Computed values

Within PET-MAD-S 1.6 (machine-learned potential), monoclinic Mg₄Ga₂AsPN₈ (Pm) is found to have an energy of formation of -0.83 eV per atom.

orthorhombic Sr₂Au₂ZnSi₅ (strontium gold zinc silicide) (Amm2) was studied in vdW-DF, where its energy of formation equals -0.30 eV per atom.

Within mBEEF, tetragonal TiVGe (titanium vanadium germanide) (P4/nmm) is found to have an energy of formation of -0.63 eV per atom.

cubic Cs₂PoBr₆ (Fm-3m) was studied in DFT-r2SCAN, where its energy of formation equals -1.45 eV per atom.

tetragonal Y₂Sc₂CAs₂ (I4/mmm) was studied in PET-OMAD-S (machine-learned potential), where its energy of formation equals -1.14 eV per atom.

Within RPA@r2SCAN, 2H-GaSb is found to have an energy of formation of -0.22 eV per atom. Experimentally, GaSb (ZnS type, F-43m) has a formation enthalpy of -41.7 kJ/mol (298 K).

Within DFT-r2SCAN, rhombohedral BaCaPBr (R-3m) is found to have an energy of formation of -1.81 eV per atom.

monoclinic InCl₂Br (C2/m) was studied in r2SCAN+D3(BJ), where its energy of formation equals -1.38 eV per atom.